DFT results

According to r2SCAN+rVV10, the reaction C2H4(g) → C2H4* (addition to dangling bonds; one C atom bonds to the bare site) at a bare C atom on otherwise H-covered diamond(110) (a neighbouring C bears H, 1.07 nm² cell) has a bond distance of the new C-C bond in the product state of 1.62 angstrom.